1. monoclinic Sb4SSe3Te2 (Cm), neutral vacancy on the Se sublattice (V_Se) (site 2 of 3), 30-atom supercell: HSE06+D3 (remark: doubtful: the cells may differ in a second way, such as a distortion that only some of them made, so their differences needn't come from the stated change) calculated widest gap near the Fermi level 0.546 eV, calculated gap between filled and empty levels 0.546 eV
2. tetragonal Ir4CoAl5 (110) surface (P4/mmm), 6.3 Å thick layer: DFT (PBEsol) surface energy 2.3 J/m2